First-principles data

When the (100) surface of CoPt2Cu in I4/mmm (3.8 Å film) is calculated with vdW-DF-C09 (remark: doubtful: it includes the strain energy of another functional's geometry), the surface formation energy is 2.68 J m⁻².

When Mn2Fe (001) in C2/c (slab thickness = 3.9 Å) is calculated with DFT-r2SCAN, the workfunction is 5.11 eV.

When ordered ZnS0.75Te0.25 (11-20) in R3m (slab thickness = 5.9 Å) is calculated with DFT-HSE06, the surface formation energy is 0.35 J m⁻².

We ran DFT-HSE06 on neutral Li at an interstitial site (Li_i) in SrGeN2 in P21/c (supercell size: 32 atoms) and found that its calculated largest gap near EF is 1.655 eV, its calculated electronic gap between occupied and empty levels is 1.167 eV, its total spin magnetic moment of the cell is 1 μB and its maximum site-projected spin moment is 0.202 μB.